When the reaction Hf(MeCp)2Me2 → C14H19Hf* + H* (by C-H scission; Hf(MeCp)2Me2 = dimethylbis(methylcyclopentadienyl)hafnium) at a full inhibitor layer of (dimethylamino)trimethylsilane (bound by SiMe3(NMe2) → SiC5H14N* + ½ H2; 1.9 per nm²), less one molecule per cell, on bare (0001) face of ruthenium (1.57 nm² surface unit cell, gas-phase pressure of 10 Pa) is calculated with transition-state theory on optB88-vdW//r²SCAN+rVV10 (remark: not checked against measurements; an unconfirmed saddle; other bonds change too; with estimated vibrations), the log k_b (base 10, backward reaction, s⁻¹) at 250 °C is 7.9.

When the reaction Zr(NMe2)4 → C8H23N4Zr* + H* (by C-H scission; Zr(NMe2)4 = tetrakis(dimethylamido)zirconium) at a full inhibitor layer of aniline (bound by aniline → C6H6N* + ½ H2; 2.7 per nm²) on bare (110) face of tungsten (1.48 nm² surface unit cell, gas-phase pressure of 10 Pa) is calculated with transition-state theory on optB88-vdW//r²SCAN+rVV10 (remark: not checked against measurements; an unconfirmed saddle; with estimated vibrations), the log10 of the first-order rate constant for reaction of the adsorbed species, in s⁻¹, at 250 °C is -2.2.

We ran transition-state theory on rev-vdW-DF2//r²SCAN+rVV10 on the reaction [C7H5O2]* + Ru(EtCp)2 → EtCp* + [C7H5O2]Ru(EtCp) (Ru(EtCp)2 = bis(ethylcyclopentadienyl)ruthenium) at a full inhibitor layer of benzoic acid (bound by PhCOOH + OH* → C7H5O2* + H2O; 3.4 per nm²) on a-SiO2 (4.1 OH/nm²) (1.45 nm² surface unit cell, gas-phase pressure of 10 Pa) (remark: not checked against measurements; from a constrained structure, not a true saddle; one patch of a glass that a learned potential made; the slab has a lower form; with estimated vibrations) and found that its log10 of the first-order rate constant for reaction of the adsorbed species, in s⁻¹, at 250 °C is -41.5 and its log10 of the probability of reaction per gas-surface collision at 250 °C is -54.1.

We ran transition-state theory on optB88-vdW//r²SCAN+rVV10 on the reaction [C2H3O2]* + MoO2Cl2 → Cl* + [C2H3O2]MoO2Cl* at a full inhibitor layer of acetic acid (bound by AcOH → C2H3O2* + ½ H2; 5.2 per nm²) on bare cubic TaN(100), distorted (1.54 nm² surface unit cell, gas-phase pressure of 10 Pa) (remark: not checked against measurements; an unconfirmed saddle; the adsorbed precursor is ionized, so this holds only at about one per cell; the ideal slab's distortion is peculiar to this cell; with estimated vibrations) and found that its Arrhenius activation energy for reaction from the adsorbed state (400 °C) is 1.11 eV, its log10 of the first-order rate constant for reaction of the adsorbed species, in s⁻¹, at 400 °C is 2.4 and its base-10 logarithm of the per-site forward rate in s⁻¹ at 400 °C, assuming no reverse reaction is -3.2.

When Hf(NO3)4 adsorbed on a full inhibitor layer of bis(dimethylamino)dimethylsilane (bound by SiMe2(NMe2)2 + H* → SiC4H12N* + C2H7N; 1.7 per nm²) on amorphous HfO2 with 6.7 OH per nm² (1.19 nm² cell) is calculated with HSE06-D3(BJ)//r²SCAN+rVV10 (remark: not checked against measurements; one patch of a glass that a learned potential made), the adsorption energy of the intact molecule, negative when bound is -0.66 eV.

When tetrakis(dimethylamido)hafnium adsorbed on F-covered TiN(111) with all sites of the next N plane occupied by F (0.93 nm² periodic slab model) is calculated with RPBE//r²SCAN+rVV10 (remark: not checked against measurements), the adsorption energy of the intact molecule, negative when bound is 0.81 eV.

When bis(ethylcyclopentadienyl)ruthenium adsorbed on a full inhibitor layer of (dimethylamino)trimethylsilane (bound by SiMe3(NMe2) → SiC3H9* + C2H6N*; 1.1 per nm²), less one molecule per cell, on (2×1)-O/Mo(110) with 1/2 ML of O at 3-fold sites (1.82 nm² periodic slab model) is calculated with r²SCAN+rVV10, the d_min(H_molecule–Mo_surface) is 2.66 Å, the Δz of the precursor's Ru from the undisturbed layer's top heavy atom, positive above it is 1.1 Å and the Bader net charge of the adsorbate is 0.01 e.

We ran transition-state theory on HSE06-D3(BJ)//r²SCAN+rVV10 on the reaction Ru(tmm)(CO)3 → Ru(tmm)(CO)2* + CO (Ru(tmm)(CO)3 = tricarbonyl(trimethylenemethane)ruthenium) at a full inhibitor layer of butanethiol (bound by BuSH + OH* → C4H9S* + H2O; 5.7 per nm²) on model of the native oxide film on cobalt, wurtzite CoO(0001) with bridging OH at a surface density of 5.7 nm⁻² (1.40 nm² surface unit cell, gas-phase pressure of 10 Pa) (remark: not checked against measurements; a structure isn't fully relaxed; from a constrained structure, not a true saddle; the final products' energy is unknown; with estimated vibrations) and found that its log10 of net reaction events per site per second at 150 °C, disregarding competing reactions is -103.6, its log10 of net reaction events per site per second at 250 °C, disregarding competing reactions is -83.9 and its log10 of net reaction events per site per second at 350 °C, disregarding competing reactions is -70.5.

We ran transition-state theory on optB88-vdW//r²SCAN+rVV10 on the reaction TiI4 → TiI3* + I* at a full inhibitor layer of butanethiol (bound by BuSH → C4H9S* + ½ H2; 6.1 per nm²) on bare (111) face of copper (1.48 nm² surface unit cell, gas-phase pressure of 10 Pa) (remark: not checked against measurements; a surface atom is drawn up, over an unknown barrier; from a constrained structure, not a true saddle; its electronic state is in doubt; the final products' energy is unknown; with estimated vibrations) and found that its log10 of net reaction events per site per second at 250 °C, disregarding competing reactions is -21.0, its log10 of net reaction events per site per second at 400 °C, disregarding competing reactions is -16.4 and its log10 of net reaction events per site per second at 550 °C, disregarding competing reactions is -13.5.